First-principles data

Compound, Space group, Case, Theory, Result
(100)-oriented Rh₂InP surface, "Pmmn, no. 59", 5.3 Å thick, r²SCAN, average distance from each atom to its closest neighbor 2.367 Å; z_max − z_min of the slab's atomic positions 3.547 Å; smallest interatomic separation 2.204 Å
Sb₆S₃Se₂Te₄, "Cm, no. 8", -, HSEsol, calculated Eg 0.48 eV